## Si: the Si(001) surface with 4 Cl added and 2 Si removed, structure 72a804
r2SCAN results
energy relative to the starting structure: -0.92 eV